{"formula": "amorphous InZnO_x (In/Zn = 1/2)", "case": "O atom (bonded to 2 In and 2 Zn; 2.88 Å from the defect) at an O vacancy (charge 0; the missing O was bonded to 2 In and 2 Zn; nearest metals In at 1.7 Å, Zn at 2.1 Å, Zn at 2.4 Å, In at 2.6 Å and Zn at 3.2 Å)", "xc": "LAK on r2SCAN geometries", "remark": "such values missed their lab check; a learned potential made the glass; it may ionize in a larger cell", "¹⁷O C_Q [MHz]": 0.69}
{"formula": "AbC CaB-stacked SnSSe on SnSe2, with SnSSe ordered S-Sn-Se from the bottom", "case": "stacking notation starts at the bottom, capitals mark anions, common in-plane lattice imposed on the layers", "xc": "optB86b-vdW", "remark": "not checked against measurements; sensitive to the choice of valence shells", "ΔE_stack vs. AbC AbC [meV per unit cell]": 99.81, "perpendicular distance between facing atomic planes of neighbouring layers [Å]": 3.701}
{"formula": "O on C's site with added H near the interface of nitrided SiO2 on the polar faces of 4H-SiC", "case": "interface 1, nitrided SiO2 against the Si face ((0001)) of 4H-SiC, 0.9 Å into the 4H-SiC", "xc": "r²SCAN", "remark": "one site in one model; shallow levels aren't counted", "thermodynamically stable charge state with E_F at the 4H-SiC valence band maximum [e]": 3, "stable charge q for a Fermi energy at the 4H-SiC conduction-band edge [e]": -1}
{"formula": "the gas-phase oxygen transfer Pt(CH3)2(CO) + N2O → PtO(CH3)2(CO) + N2", "xc": "PBE0-D3(BJ)//ωB97X-D3(BJ)", "remark": "the same calculation in ωB97M-V missed its lab check on activation energies; a lower saddle may exist; a far lower saddle may exist", "ΔH‡(298 K) relative to separated reactants on the singlet surface [kJ/mol]": 152.4}
{"formula": "fluorine-assisted abstraction HCOOH* + F* → HCOO* + HF* on Rh(111) precovered with 9.9 F per nm²", "case": "A = 1.01 nm²", "xc": "harmonic transition-state theory on RPBE//rev-vdW-DF2", "remark": "only an estimate, as no saddle converged", "log10(k_f/s⁻¹) at 200 °C, per site at unit coverages": 5.4, "log10(k_f/s⁻¹) at 300 °C, per site at unit coverages": 6.6, "log10(k_f/s⁻¹) at 400 °C, per site at unit coverages": 7.4}
{"formula": "CF2C(O)CC(CF3)O on the Al/Cu-terminated (101) facet of the θ phase of CuAl2", "xc": "rev-vdW-DF2", "d_min(O–Al), adsorbate O to surface Al [Å]": 1.79, "d_min(C–Al), adsorbate C to surface Al [Å]": 2.13, "d_min(C–Cu), adsorbate C to surface Cu [Å]": 2.16, "longest O–C bond in the adsorbed species [Å]": 1.31, "length of the longest C-C bond within the adsorbed species [Å]": 1.53, "longest C–F bond in the adsorbed species [Å]": 1.37}
{"formula": "H-covered 4H-SiC(0001) with one adatom bound to each topmost Si", "case": "etch step (*C)3Si• + CHF3(g) → (*C)3SiF + CHF2(g) (the dangling bond taking F from CHF3), in-plane cell area of 0.98 nm²", "xc": "RPBE//r2SCAN+rVV10", "remark": "r2SCAN+rVV10 missed its lab check on barriers; on the hexagonally stacked one of this polytype's two terraces; semilocal DFT tends to lower or remove radicals' barriers", "E(TS) − E(adsorbed reactants) [eV]": 0.99, "barrier height relative to the separated reactants [eV]": 1.06, "backward barrier from the surface-bound products [eV]": 1.93, "overall E_a (max. rise from any state to a later one, incl. desorption) [eV]": 1.06}
{"formula": "dissociation of aqueous [Hf(H3SiO4)2(OH)2(H2O)2] into H⁺ and [Hf(H3SiO4)2(OH)3(H2O)]⁻", "case": "ligand, in any protonation state: silicate", "xc": "ωB97M-V/SMD//B3LYP-D4 with no outer waters and a literature proton hydration energy", "remark": "this method missed its lab check; the method's mean absolute error on like measurements is 4.1 log units", "acid dissociation exponent at 25 °C": 5.3, "Δ_rG⦵(25 °C) [kJ/mol]": 30.1}
{"formula": "H2PO4⁻ attack on Si(OH)F2-OH in aqueous solution with Si–O bond cleavage", "case": "plus 3 explicit H2O, etchant conc. 1 M, proceeding associatively", "xc": "r2SCAN-D4/SMD//B3LYP-D4", "remark": "this method missed its lab check", "maximum Gibbs energy rise from the reactants or any minimum to a later transition state at 25 °C [kJ/mol]": 42.1, "log10 of the reaction rate per bond in 1/s from the Eyring equation at 25 °C with 1 M etchant": 5.4}
{"formula": "Mn segregated at the fcc Ir Σ5 (310)[001] symmetric tilt GB", "case": "occupying Ir lattice sites, 1.07 solutes per nm²", "xc": "PBEsol + Landauer transport", "remark": "the same calculation in r2SCAN missed its lab check on pure metals' clean boundaries; what a magnetic solute adds depends strongly on the functional; may not be converged", "added area-specific resistance vs. the undoped boundary [fΩ m²]": -0.002, "resistance–area product (RA) [fΩ m²]": 0.782, "1 − T̄ (T̄ = mean electron transmission probability) [%]": 61.7, "area-normalized Landauer conductance [×10¹⁵ S/m²]": 0.7887}
{"formula": "α-cristobalite SiO2(101) with 4.9 single silanols per nm²", "case": "band of the Si-O stretch of OH bonded to Si (2 modes per cell) at the reacting site before the step O-Ru(C5H5)* + H2O + H2O → O-Ru(OH)* + CpH + H2O (earlier: RuCp2 binds at O-H and loses Cp as CpH), 1.6 nm² cell", "xc": "rev-vdW-DF2", "average length of the stretching bonds [Å]": 1.643}
{"formula": "free-standing HfO2 slab (parent phase: polar orthorhombic Pca21, orientation: (100), cation layers: 6)", "case": "magnesium substituted for hafnium in the second cation layer, 1 Mg and 1 oxygen vacancy per 51 Å² (1×2) cell, bare surfaces, polar axis along c", "xc": "r2SCAN on r2SCAN+rVV10 geometries", "remark": "not checked against measurements", "E_sol(Mg), rock-salt MgO consumed, monoclinic HfO2 released [eV per Mg]": 0.946, "doping-induced change in the vacuum level difference (dopant-side surface minus opposite surface) [eV]": 0.22}
{"formula": "second intermediate of Zr-O bond cleavage by H2O2 (O-O bond intact) in water, computed on the Zr(OH)F2-OZr(OH)3 cluster model of ZrO2", "case": "3 further explicit waters, etchant at 1 mol/L, a path on which the metal first binds the new group; at this point: with the bond whole and a new group other than water on the metal", "xc": "B3LYP-D4/C-PCM", "length of the Zr–O bond to the leaving group [Å]": 2.013}
{"formula": "HfSiO4", "sg": "I4_1/amd, no. 141", "case": "nearest-neighbor V_{O}–F_{O} pair, defect charge +3, C1 point symmetry", "xc": "RPBE at r2SCAN's lattice", "defect bond length d_F-Hf (shortest) [Å]": 2.087}
{"formula": "amorphous 1:1:2 indium-gallium-zinc oxide", "case": "O atom (bonded to 3 In and 1 Zn at 1.96 to 2.25 Å), melt-quench model no. 8, without defects", "xc": "r²SCAN", "remark": "such values missed their lab check; a learned potential made the glass; the sign means little, as η is near 1", "¹⁷O C_Q [MHz]": -1.41, "electric field gradient asymmetry parameter": 0.95}
{"formula": "AlSb (space group F-43m) doped with 5.4×10²⁰ cm⁻³ Ge occupying 3.12% of the Al sublattice", "case": "neutral dopants in a periodic supercell, lattice constants fixed at the undoped r2SCAN+rVV10 values, without SOC", "xc": "r²SCAN", "remark": "not checked against measurements", "calculated bandgap shift upon doping, measured between the host-like band edges [eV]": 0.027}